r2SCAN+rVV10 run on CuInSnSe4 in I-4 finished: K0 = 37 GPa
r²SCAN run on Mn3TeO6 in R-3 finished: K0 = 133 GPa
r²SCAN run on Al6C3N2 in R-3m finished: K0 = 187 GPa
r²SCAN run on Ba3Mn2S6 in I4/mmm finished: K0 = 52 GPa
r²SCAN run on Ti6Ge5 in Ibam finished: K0 = 139 GPa
r²SCAN run on LaPdIn5 in P4/mmm finished: K0 = 66 GPa
r²SCAN run on RbYTe2 in P6_3/mmc finished: K0 = 30 GPa
r²SCAN run on Sm2GeO2(BO3)2 in C2/c finished: K0 = 93 GPa
r²SCAN run on Gd2CoSi2 in C2/m finished: K0 = 88 GPa
r²SCAN run on CaBiO3 in P2_1/c finished: K0 = 124 GPa
r²SCAN run on CaMn3(P2O7)2 in P2_1/c finished: K0 = 92 GPa
r2SCAN+rVV10 run on Mg3PdCu in Cmcm finished: K0 = 70 GPa
r²SCAN run on IrZn15 in P-6m2 finished: K0 = 111 GPa
r²SCAN run on ScPd2Si in Pnma finished: K0 = 151 GPa
GGA-PBEsol run on L21 Ni2VAl finished: K0 = 201 GPa
r²SCAN run on Bi8CuAl7(BO3)16 in P1 finished: K0 = 28 GPa
r²SCAN run on Mg16GaAl12 in I-43m finished: K0 = 54 GPa
r²SCAN run on Ga2Al2GeO8 in C2/m finished: K0 = 181 GPa
r²SCAN run on Hf3O3N2 in Cmcm finished: K0 = 194 GPa
r2SCAN+rVV10 run on Ca2Mg(CO3)3 in P31c finished: K0 = 96 GPa
r2SCAN+rVV10 run on Rb2AgTaS4 in Fddd finished: K0 = 20 GPa
r2SCAN+rVV10 run on Dy5Se4 in R-3m finished: K0 = 79 GPa
r²SCAN run on Y6TeO12 in R-3 finished: K0 = 154 GPa
r²SCAN run on Hf6BeBi2 in P-62m finished: K0 = 114 GPa
r²SCAN run on Hf2Ta2Rh in I4/mmm finished: K0 = 172 GPa
LDA run on TiNb7 in I4/mmm finished: K0 = 181 GPa
r2SCAN+U run on MgMnHf2O6 in R3 finished: K0 = 160 GPa
r²SCAN run on La2Zn6Ge3 in P-62m finished: K0 = 82 GPa
r²SCAN run on Ag2CdO4 in I4_1/a finished: K0 = 123 GPa
r2SCAN+U run on double perovskite NiMnSc2O6 finished: K0 = 201 GPa
r2SCAN+rVV10 run on LaI3 in Cmcm finished: K0 = 20 GPa
r²SCAN run on ZrSi2-type TiGe2 finished: K0 = 116 GPa